Calculated properties

Compound  Symmetry  Method  Logarithmically averaged phonon energy ħω_log including SOC [meV]  Defect-free London length λ_L with spin-orbit effects included [nm]  Intrinsic coherence length ξ_0 (SOC included) [nm]  Product λ⟨ω²⟩ of EPC constant and mean square phonon frequency (SOC included) [meV²]
HfZr2TiReOs3  P4mm  PBEsol  18.3  50  1700  177